Calculated properties

According to HSE06 on r2SCAN geometries, an O atom (bonded to 1 In, 1 Ga and 2 Zn; 2.85 Å from the defect) (the lower in coupling of 2 such) at an O vacancy (charge 0; the missing O was bonded to 1 Ga and 2 Zn; nearest metals Ga at 1.5 Å, Zn at 1.7 Å, Zn at 1.7 Å, Zn at 3.4 Å and Zn at 3.4 Å) in amorphous phase of In-Ga-Zn-O with 1:1:4 cation stoichiometry (remark: such values missed their lab check; a learned potential made the glass) has a C_Q (e²qQ/h) of ¹⁷O of 1.75 MHz. According to HSE, In on Si's site next to interstitial Fe in diamond cubic Si in Fd-3m (charge +1, spin 2, about Cs symmetry, nucleus: Si with 4 Si at 2.36 Å, 5.93 Å from the atom with the most spin, mean of 2 alike) has an integrated spin magnetization in the atom's Voronoi volume of 0.020 electrons, a s-orbital spin population in the atom's PAW sphere of 0.002 electrons, a site-projected net spin of p character (PAW sphere) of 0.007 electrons and a d-orbital spin population in the atom's PAW sphere of 0.001 electrons. According to rev-vdW-DF2//r2SCAN+rVV10, bis(cyclopentadienyl)ruthenium adsorbed on bare platinum(111) (lateral cell area: 1.07 nm²) (remark: this method missed its lab check on desorption; crowded by its periodic images; its electronic state is in doubt; the adsorbed molecule has a nearly broken bond) has a molecular E$_{ads}$, negative for exothermic adsorption of -1.82 eV. According to scalar-relativistic Hartree-Fock, an isolated neutral Ar–Sb atom pair (lowest electronic state found, relative to the separated-atom limit) (remark: not checked against measurements) has an interaction potential at an internuclear distance of 1.2 Å of 80.84 eV, an interaction potential at an internuclear distance of 1.3 Å of 56.57 eV, an interaction potential at an internuclear distance of 1.4 Å of 39.51 eV, an interaction potential at an internuclear distance of 1.5 Å of 27.67 eV, an interaction potential at an internuclear distance of 1.6 Å of 19.55 eV and an interaction potential at an internuclear distance of 1.8 Å of 10.23 eV. At the HSE06 ΔSCF on r2SCAN geometries level, a F–As defect pair (F$_\text{i}$–As$_\text{N}$) in wurtzite gallium mononitride (charge -1, atom: F with 3 Ga at 1.87 to 2.00 Å and 4 N at 2.27 to 2.40 Å, part of the defect) (remark: such values missed their lab check, which had only other elements) shows a ΔE$_{B}$(F 1s) relative to F_N (q = +2) of -3.29 eV. According to HSE, a vacancy–W defect pair (V$_\text{Ga}$–W$_\text{In}$) in indium gallium zinc oxide in No. 10 (Ga and Zn ordered in rows, charge +1, spin 1/2, on the In site with 6 O at a mean 2.19 Å, about C1 symmetry, nucleus: W with 7 O at 1.79 to 2.41 Å, part of the defect, 4.52 Å from the atom with the most spin) (remark: transition-metal guests' couplings missed their lab check; not fully relaxed; the isotropic part lacks core polarization; in a test radical the isotropic part was over 25% off the all-electron value) has an anisotropic ¹⁸³W hyperfine coupling constant b (A∥ = a + 2b) of -0.03 MHz. At the r2SCAN+SOC + Boltzmann transport with a constant mean free path level, LuPtGe in No. 62 (r²SCAN geometry, b < a < c setting) (remark: the same calculation in r2SCAN missed its lab check; so anisotropic that a polycrystal's value can lie far from the mean) shows a Hall carrier concentration n$_{H}$ at 295 K (from the magnitude of the mean R$_{H}$) of 2.61 ×10²² cm⁻³ and a Hall mobility per nm of mean free path at 295 K of 1.29 cm2/V·s. According to ωB97M-V//PBE0-D3(BJ), the gas-phase reaction WCl6 + HF → WFCl5 + HCl has a ΔH$_{rxn}$ at 298 K of -32.0 kJ mol⁻¹, a Gibbs free energy of reaction at 298 K and 1 bar of -37 kJ mol⁻¹, a Gibbs free energy of reaction at 500 K and 1 bar of -41 kJ mol⁻¹ and a Gibbs free energy of reaction at 700 K and 1 bar of -45 kJ mol⁻¹. According to transition-state theory on r2SCAN+rVV10 (no better than guessing on published processes), the initial uptake of MoCl5 after the inhibitor pyridine (100 Pa; a full layer wherever it stays) on Mo(110) (clean) vs. a-HfO$_{2}$ (6.7 OH nm⁻²) (p$_{precursor}$ = 10 Pa) (remark: this method missed its lab check on sticking probabilities; first steps on ideal surfaces, not a film's selectivity; one patch of a glass that a learned potential made; this approach missed its lab check on selectivity; uptake on HfO2 may be too high; uptake on Mo(110) may be too high) has a log10 of the uptake rate ratio of Mo(110) to HfO$_{2}$ at 250 °C of 0.0 and a log10 of the uptake rate ratio of Mo(110) to HfO$_{2}$ at 400 °C of 0.0. According to HSE, near-interfacial V_O defect containing 2 added H atoms, a-HfO$_{2}$ on a-InGa$_{3}$Zn$_{2}$O$_{8}$ (d$_{int}$ = 2.5 Å (in a-InGa$_{3}$Zn$_{2}$O$_{8}$, from interface #1)) (remark: one site in one model; this method missed its lab check) has a Fermi contact coupling of 115In at the atom carrying the most spin, charge state +1 of 6901.1 MHz. At the r2SCAN+rVV10 level, bis(cyclopentadienyl)cobalt adsorbed on a full inhibitor layer of acetic acid (bound by AcOH + OH* → C2H3O2* + H2O; 3.4 per nm²), less one molecule per cell, on amorphous SiO$_{2}$ surface with an OH density of 4.1 nm⁻² (lateral cell area: 1.45 nm²) (remark: one patch of a glass that a learned potential made; the slab has a lower form) shows a nearest-neighbour distance from the molecule's H to surface Si of 3.02 angstrom, a Δz of the precursor's Co from the undisturbed layer's top heavy atom, positive above it of 0.1 angstrom and a Bader net charge of the adsorbate of 0.03 e. According to RPBE//r2SCAN+rVV10, the reaction Mn(acac)* + Cl* → Mn vacancy + MnCl(acac)(g) at a top Mn atom (originally bonded to 5 Cl) on MnCl$_{2}$ surface with (10$\bar{1}$4) orientation (lateral cell area of 1.58 nm²) (remark: not checked against measurements) has an energy to desorb the etch product of 0.37 eV. According to optB88-vdW//rev-vdW-DF2, Rh(CH$_{2}$CHCH$_{2}$)$_{3}$ adsorbed on Rh(111) with a precoverage of 3.8 NH nm⁻² (simulation cell of 1.57 nm² in the surface plane) (remark: the same calculation in rev-vdW-DF2 missed its lab check on clean surfaces) has an adsorption energy (negative values indicate binding) of -1.10 eV. At the r2SCAN-D4//ωB97X-D3(BJ) level, the gas-phase dissociation ZrCl(OMe) → ZrCl + OCH3 (remark: not checked against measurements; a ground state's spin is unsure) shows a BDE(0 K) of 4.99 eV. At the GGA-PBEsol level, moly disilicide in No. 139 (C11b, uniaxial strain ⊥ (110), transverse lattice vectors fixed) shows a true stress at 1.2% tensile strain of 5.39 GPa, a true stress at 3% tensile strain of 12.6 GPa, a true stress at 6% tensile strain of 22.3 GPa and a true stress at 9% tensile strain of 29.6 GPa. At the r2SCAN + Boltzmann transport with a constant mean free path level, cubic Laves phase YRh$_{2}$ (relaxed using the r2SCAN functional) (remark: this method missed its lab check) shows an ordinary Hall coefficient R$_{0}$ in the weak-field limit at 295 K (negative for electron-like carriers) of 2.32 ×10⁻¹⁰ m³/C. At the DFT-LDA level, Ga-doped wurtzite Al$_{0.75}$Sc$_{0.25}$N with Ga on 16.7% of cation sites (film orientation (0001), +2% biaxial strain, Al$_{28}$Sc$_{12}$Ga$_{8}$N$_{48}$ simulation cell, one quasi-random structure) (remark: the same calculation in r2SCAN+rVV10 missed its lab check) shows a piezoelectric coupling coefficient k$_{t}$^2 of 25.2 %. According to ωB97M-V//r2SCAN+rVV10, (cyclopentadienyl)tris(dimethylamido)hafnium adsorbed on a full inhibitor layer of acetic acid (bound by AcOH + OH* → C2H3O2* + H2O; 6.7 per nm²), less one molecule per cell, on amorphous HfO$_{2}$ surface with an OH density of 6.7 nm⁻² (lateral cell area: 1.19 nm²) (remark: not checked against measurements; a better pose may have been missed; one patch of a glass that a learned potential made) has a molecular E$_{ads}$, negative for exothermic adsorption of -0.90 eV. At the transition-state theory on optB88-vdW//r2SCAN+rVV10 level, bis(tert-butylimido)bis(dimethylamido)molybdenum adsorbed on amorphous Si$_{3}$N$_{4}$ film surface with NH$_{2}$ and NH site densities of 4.3 and 4.3 nm⁻², respectively (supercell area 2.33 nm², p$_{gas}$ = 10 Pa) (remark: not checked against measurements; one patch of a glass that a learned potential made; the slab has a lower form) shows a log10 of the equilibrium fractional coverage by the intact molecule at 250 °C, ignoring reactions of -3.4. According to r2SCAN+rVV10//rev-vdW-DF2, the reaction NO* → N* + O* on Sc/Si-terminated ScSi(010) (axes c < a < b) (remark: the same calculation in rev-vdW-DF2 missed its lab check) has a forward activation barrier from the adsorbed reactant of 0.01 eV. According to LAK on r2SCAN geometries, an O atom (bonded to 4 Zn; 3.48 Å from the defect) at an O vacancy (charge +2; the missing O was bonded to 4 Zn; nearest metals Zn at 2.3 Å, Zn at 2.7 Å, Zn at 2.8 Å, Zn at 3.4 Å and Zn at 3.7 Å) in amorphous Ga-Zn oxide (Ga:Zn = 1:5) (remark: such values missed their lab check; a learned potential made the glass) has a C_Q (e²qQ/h) of ¹⁷O of 2.03 MHz. According to PBE0-D3(BJ), the gas-phase reaction ZnCl(NEt2) → ZnCl(NHEt) + C2H4 has a magnitude of the imaginary frequency at the transition state of 1084 1/cm, a breaking C-H bond length in the transition state of 1.703 angstrom, a breaking N-C bond length in the transition state of 1.550 angstrom and a transition-state N-H bond length (bond being formed) of 1.149 angstrom. According to GGA-PBEsol, a superlattice of alternating rutile TiO$_{2}$ and GeO$_{2}$ layers in the (001) orientation (1 and 3 cation planes in turn, stress-free, space group Cmmm, the ideal rutile cell's axes a ≤ b, single domain at 0 K and fixed strain) (remark: the same calculation in r2SCAN+rVV10 missed its lab check; undoped rutile TiO2 comes out much too soft) has a k value normal to the layers between fields of ±1 MV/cm of 19.4, a polarization change ΔP$_{⊥}$ under 1 MV/cm applied normal to the layers of 1.63 μC/cm2 and a stored energy density ∫E dP from 0 to 1 MV/cm normal to the layers of 0.81 J/cm³. At the RPBE on r2SCAN geometries level, Ta-site Al in amorphous Cu$_{50}$Ta$_{50}$ (average over sites) (remark: the same calculation in r2SCAN missed its lab check; a learned potential made the glass; only 2 sites gave a value; sites were chosen for an easy hop of the host's atom) shows a vacancy-hop activation energy relative to Ta self-diffusion (migration barrier difference minus binding energy) of -0.15 eV.